DFT results

ωB97M-V//ωB97X-D3(BJ) predicts that the gas-phase ion-pair formation e⁻ + toluene → Ph⁺ + CH3⁻ + e⁻ (remark: not checked against measurements) has a thermodynamic threshold (T = 0 K) of 12.45 eV.
transition-state theory on rev-vdW-DF2//r2SCAN+rVV10 gives MoCl5 adsorbed on a full inhibitor layer of butanethiol (bound by BuSH + OH* → C4H9S* + H2O; 2.7 per nm²) on amorphous TiO2 with 4.1 OH per nm² (1.46 nm² cell) (remark: not checked against measurements; one patch of a glass that a learned potential made; with estimated vibrations) an Arrhenius activation energy of molecular desorption at 400 °C of 1.36 eV, a common logarithm of k_des in s⁻¹ for the molecularly adsorbed species leaving intact at 250 °C of 5.4, a common logarithm of k_des in s⁻¹ for the molecularly adsorbed species leaving intact at 400 °C of 8.4 and a common logarithm of k_des in s⁻¹ for the molecularly adsorbed species leaving intact at 550 °C of 10.2.
r2SCAN+rVV10 predicts that a 6-atom Cu cluster on bare ZrN(100) (lowest flat-lying form) (remark: the flat form isn't level) has a shortest Cu-Cu bond length in the cluster of 2.34 angstrom, a shortest adsorbate–N(surface) distance of 1.97 angstrom, a Σq_Bader over the cluster atoms of -1.15 e, a Σm_Hirshfeld over the cluster atoms (spin only) of 0.0 μB and an energy to detach the cluster from the support with its shape held frozen (positive if bound) of 8.61 eV.
PBE0-D3(BJ)//ωB97X-D3(BJ) gives an intermediate of the gas-phase ligand exchange Co(tmeda)Cl2 + BH3 → CoH(tmeda)Cl + BH2Cl (quartet, with both the old and the new bonds; tmeda: tetramethylethylenediamine) (remark: not checked against measurements) a H − H(separated reactants) at 298 K of -82.5 kJ mol⁻¹.
PBEsol ΔSCF on r2SCAN geometries gives the Sn_Ga–V_N center in wurtzite GaN (charge +2, atom: Ga with 3 N at 1.89 to 1.90 Å, 2.1 Å from the defect) (remark: such values missed their lab check, which had only other elements) a ΔEB(Ga 2p) relative to the perfect crystal of 1.22 eV.
a collision-limit estimate on CCSD(T)//PBE0-D3(BJ) gives the gas-phase reaction Ti(OH)(OMe)3 → Ti(OH)(OMe)2 + OMe (remark: not checked against measurements) a log10(k∞,max/s⁻¹) at 200 °C of -24.7, a log10(k∞,max/s⁻¹) at 300 °C of -17.0 and a log10(k∞,max/s⁻¹) at 400 °C of -11.5.
transition-state theory on optB88-vdW//r2SCAN+rVV10 gives trichloro(cyclopentadienyl)hafnium adsorbed on model native oxide of W: a-WO3, 4.1 OH nm⁻² (in-plane cell area 1.46 nm², pressure of the gas 10 Pa) (remark: not checked against measurements; one patch of a glass that a learned potential made) a log10 of the equilibrium fractional coverage by the intact molecule at 250 °C, ignoring reactions of -2.7.
PBEsol + Landauer transport predicts that the interface between NaCl-type ZrN(001) and fcc Rh(111) (stacking from bottom to top, 3:5 coincidence cell, strain ≤ 1.2%, close-packed rows rotated by 14° from one crystal to the next) (remark: the same calculation in r2SCAN missed its lab check on sharp joins of pure metals; an idealized interface) has an areal resistance of 7.05 fΩ m², a mean electron reflection probability 1 − ⟨T⟩, incident from the bottom ZrN lead of 87.6 %, an electron reflection coefficient R (mean), top Rh side incidence of 94.1 % and a Landauer conductance per unit area of 0.1289 ×10¹⁵ S/m².